First-principles data

LAK on r2SCAN geometries gives an O atom (bonded to 2 In and 2 Zn at 1.98 to 2.16 Å) in amorphous InGaZnO4 quenched at 3 K/ps (melt-quench model no. 8, without defects) (remark: such values missed their lab check; a learned potential made the glass) a quadrupole coupling C_Q of ¹⁷O of -2.37 MHz.

ωB97M-V//ωB97X-D3(BJ) gives the gas-phase dissociation CoCp(OH2)⁻ (rearranged) → Co(OH2)⁻ (as loosely held pieces) + Cp (remark: not checked against measurements) a dissociation energy at 0 K of 3.84 eV.